Simulation summary

- Ti5Sb3, (101)-oriented slab, thickness of about 7 Å, with substitution of the outermost Ti by Zr: HSE06 density of states within about 0.2 eV of the Fermi level 0.493 states/eV per atom
- (10-10)-oriented Sc4Rh2CuZn surface in R-3m, film thickness 3.9 Å: r2SCAN+rVV10 density of states within about 0.2 eV of the Fermi level 0.839 states/eV per atom
- (110)-oriented Zr2Ti2N3 surface in C2/m, film thickness 9.0 Å: GGA-PBEsol density of states within about 0.2 eV of the Fermi level 0.578 states/eV per atom
- (11-20)-oriented VGaO2 surface in R-3m, film thickness 5.5 Å: r2SCAN+rVV10 density of states within about 0.2 eV of the Fermi level 0.261 states/eV per atom
- Ti4C2PSe in P-6m2: r²SCAN density of states within about 0.2 eV of the Fermi level 0.395 states/eV per atom
- LaAgPb in P6_3mc: r²SCAN density of states within about 0.2 eV of the Fermi level 0.170 states/eV per atom
- Mn3Co in Fm-3m: HSE06 density of states within about 0.2 eV of the Fermi level 0.604 states/eV per atom, spin polarisation near the Fermi level -64.85 %, largest spin moment on one atom 4.034 μB
- (10-10)-oriented Mg5Y surface in R32, film thickness 8.0 Å: GGA-PBEsol density of states within about 0.2 eV of the Fermi level 0.790 states/eV per atom